a-HfO2-BaO-TiO2 (molar ratio 70:18:12) by r2SCAN+rVV10 (remark: a learned potential made the glass) => average Born effective charge of Ba 2.84 e, average Born effective charge of Hf 4.84 e, average Born effective charge of O -2.43 e, average Born effective charge of Ti 4.35 e
a-SiO2-K2O-P2O5 (molar ratio 66.7:19.3:14) by r2SCAN+rVV10 (remark: a learned potential made the glass) => average Born effective charge of K 1.19 e, average Born effective charge of O -1.55 e, average Born effective charge of P 3.23 e, average Born effective charge of Si 3.13 e
a-Si0.75Ba0.25O0.68N0.71 by r2SCAN+rVV10 (remark: a learned potential made the glass) => average Born effective charge of Ba 2.68 e, average Born effective charge of N -2.28 e, average Born effective charge of O -1.95 e, average Born effective charge of Si 3.05 e
a-In2O3-ZnO-Ga2O3-SnO2 (molar ratio 53.7:26:8.9:11.4) by r2SCAN+rVV10 (remark: a learned potential made the glass) => average Born effective charge of Ga 2.93 e, average Born effective charge of In 3.25 e, average Born effective charge of O -2.13 e, average Born effective charge of Sn 3.95 e, average Born effective charge of Zn 2.17 e
a-Te50Ga30Ge14As6 by r2SCAN+rVV10 (remark: a learned potential made the glass) => average Born effective charge of As -0.87 e, average Born effective charge of Ga 2.31 e, average Born effective charge of Ge 1.65 e, average Born effective charge of Te -1.75 e
a-Ga0.41In0.32Zn0.27O1.365 by r2SCAN+rVV10 (remark: a learned potential made the glass) => average Born effective charge of Ga 2.88 e, average Born effective charge of In 3.20 e, average Born effective charge of O -2.03 e, average Born effective charge of Zn 2.11 e
amorphous Sn77Zn13W10 oxide by r2SCAN+rVV10 (remark: a learned potential made the glass) => average Born effective charge of O -2.05 e, average Born effective charge of Sn 4.17 e, average Born effective charge of W 5.33 e, average Born effective charge of Zn 2.33 e
a-In2O3-Al2O3-SnO2-Ga2O3 (molar ratio 67.6:12:14.8:5.6) by r2SCAN+rVV10 (remark: a learned potential made the glass) => average Born effective charge of Al 2.80 e, average Born effective charge of Ga 2.92 e, average Born effective charge of In 3.26 e, average Born effective charge of O -2.10 e, average Born effective charge of Sn 3.98 e
a-HfO2-Al2O3-La2O3 (molar ratio 54:24.1:21.9) by r2SCAN+rVV10 (remark: a learned potential made the glass) => average Born effective charge of Al 2.82 e, average Born effective charge of Hf 4.72 e, average Born effective charge of La 4.13 e, average Born effective charge of O -2.32 e
amorphous Al54Hf26Si12Y8 oxide by r2SCAN+rVV10 (remark: a learned potential made the glass) => average Born effective charge of Al 2.90 e, average Born effective charge of Hf 4.62 e, average Born effective charge of O -2.05 e, average Born effective charge of Si 3.33 e, average Born effective charge of Y 3.77 e
a-ZrO2-Al2O3-La2O3 (molar ratio 67.5:24.5:7.9) by r2SCAN+rVV10 (remark: a learned potential made the glass) => average Born effective charge of Al 2.91 e, average Born effective charge of La 4.17 e, average Born effective charge of O -2.33 e, average Born effective charge of Zr 4.91 e
amorphous Zn55Al26In13Si6 oxide by r2SCAN+rVV10 (remark: a learned potential made the glass) => average Born effective charge of Al 2.71 e, average Born effective charge of In 3.10 e, average Born effective charge of O -1.95 e, average Born effective charge of Si 3.24 e, average Born effective charge of Zn 2.08 e